First-principles data

YMo5 [C2/m] was studied in DFT (r2SCAN), where its formation energy from the elements equals 0.1 eV/atom.
NiBO2 [I-42d] was studied in hybrid DFT (HSE06), where its formation energy from the elements equals -1.7 eV/atom.
Experimentally, CuO (tenorite, C2/c) has a formation enthalpy of -157.3 kJ/mol (298 K). CuO [Cc] was studied in r²SCAN+U, where its formation energy from the elements equals -0.7 eV/atom.
Within r²SCAN+U, CaFe2(CO3)4 [P-1] is found to have a formation energy from the elements of -1.8 eV/atom.
CoSnF4 [P21/c] was studied in r²SCAN+U+rVV10, where its formation energy from the elements equals -2.3 eV/atom.
Within r²SCAN+rVV10, LiCo(SCN)4 [P2/m] is found to have a formation energy from the elements of 0.0 eV/atom.
ZnNbN [Cm] was studied in DFT (r2SCAN), where its formation energy from the elements equals -0.8 eV/atom.
Within r²SCAN+rVV10, Ti3NbAs5 [R3m] is found to have a formation energy from the elements of -0.8 eV/atom.
LiSr2BiTe [P4/nmm] was studied in vdW-DF3-opt2, where its formation energy from the elements equals -1.2 eV/atom.
Within DFT (r2SCAN), Zr5O3 [P21] is found to have a formation energy from the elements of -2.2 eV/atom.
TcFe2B [I-4] was studied in DFT (r2SCAN), where its formation energy from the elements equals -0.1 eV/atom.
Within DFT (r2SCAN), La3Co4Ge4 [I4/mmm] is found to have a formation energy from the elements of -0.6 eV/atom.
Within r²SCAN+U, Ni2WO4(O2) [Pc] is found to have a formation energy from the elements of -1.5 eV/atom.
GaTi2SbO8 [P2/c] was studied in r²SCANh, where its formation energy from the elements equals -2.6 eV/atom.
CoAgSnGe2 [Pmmn] was studied in DFT (r2SCAN), where its formation energy from the elements equals 0.1 eV/atom.
Heusler Rh2MnSi was studied in DFT (r2SCAN), where its formation energy from the elements equals -0.7 eV/atom.
Within r²SCANh, Li3Ag2Al5S10 [I-4] is found to have a formation energy from the elements of -1.3 eV/atom.
Ni2HfO5 [Pnnm] was studied in r²SCAN+U, where its formation energy from the elements equals -1.9 eV/atom.
Within r²SCAN+rVV10, Y2MoO5(O2) [P21] is found to have a formation energy from the elements of -2.9 eV/atom.
As measured, V2O5 (Pmmn) has a formation enthalpy of -1600 kJ/mol (298 K). Within r²SCAN+U+rVV10, V2O5 [Pnma] is found to have a formation energy from the elements of -2.2 eV/atom.
Within DFT (r2SCAN), ScZr3N5 [C2/m] (spin-unpolarized) is found to have a formation energy from the elements of -1.9 eV/atom.
Within DFT (r2SCAN), Ru3Ir [Pm-3m] is found to have a formation energy from the elements of 0.0 eV/atom.
Within r²SCAN+U+rVV10, BiV3O6 [Pna21] is found to have a formation energy from the elements of -2.2 eV/atom.
Fe11O16 [Cc] was studied in r²SCAN+U, where its formation energy from the elements equals -1.6 eV/atom.
Within DFT (r2SCAN), Ti2GaSi [P4/mbm] is found to have a formation energy from the elements of -0.7 eV/atom.
Within DFT (r2SCAN), Ti2TaC [P21/m] (spin-unpolarized) is found to have a formation energy from the elements of -0.5 eV/atom.
TaWMn4Al4Si8 [Cmmm] was studied in DFT (r2SCAN), where its formation energy from the elements equals -0.3 eV/atom.
Within r²SCAN+rVV10, WBi [Pmma] is found to have a formation energy from the elements of 0.1 eV/atom.
Ta2V6Ru16ZnGe7 [Fm-3m] was studied in DFT (r2SCAN), where its formation energy from the elements equals -0.4 eV/atom.
Within DFT (r2SCAN), KLaSi [P4/nmm] is found to have a formation energy from the elements of -0.3 eV/atom.
Within DFT (r2SCAN), Pd15Si8 [P63/m] (spin-unpolarized) is found to have a formation energy from the elements of -0.7 eV/atom.
Within DFT (r2SCAN), Sr2NiN2 [I4/mmm] is found to have a formation energy from the elements of -0.7 eV/atom.